Computed values

Task: estimate the ωB97M-V//ωB97X-D3(BJ) result for the pre-reactive complex for the protonolysis reaction TaFI₄ + HF → TaF₂I₃ + HI in the gas phase (spin singlet) (remark: not checked against measurements).
Answer: H(298 K) − ΣH(free reactants, 298 K) -25.1 kJ mol⁻¹

Task: estimate the RPBE ΔSCF on r²SCAN+rVV10 geometries result for an N atom (in C8H21N2Si; bonded to 2 C and Si; one of 2 alike) of reacted SiH2(NEt2)2 (split into C8H21N2Si (on O) and H (on Mo)) on p(2×1)-O/Mo(110) (0.5 ML, threefold hollow) (adsorbed at an areal density of 0.55/nm²) (remark: its lab check passed, but had no case like this; other products may be lower).
Answer: N 1s BE (vs. EF, one-point calibration to experiment) 398.18 eV

Task: estimate the r²SCAN-D4//ωB97X-D3(BJ) result for the gas-phase dissociative electron attachment e⁻ + ScCl2(OtBu) → ScCl2 + OtBu⁻ (remark: not checked against measurements).
Answer: thermochemical onset at 0 K 3.41 eV

Task: estimate the HSE06 on r²SCAN geometries result for an In atom (bonded to 5 O; 3.34 Å from the defect) at an O vacancy (charge +2; the missing O was bonded to 3 In and 1 Zn; nearest metals Zn at 2.1 Å, In at 2.5 Å, In at 2.6 Å, In at 2.8 Å and Zn at 3.1 Å) in non-crystalline In–Ga–Zn oxide with [In]:[Ga]:[Zn] = 5:1:3 (remark: such values missed their lab check, which had only other elements; a learned potential made the glass; includes a lasting rearrangement of the glass).
Answer: ¹¹⁵In quadrupolar coupling constant C_Q 168 MHz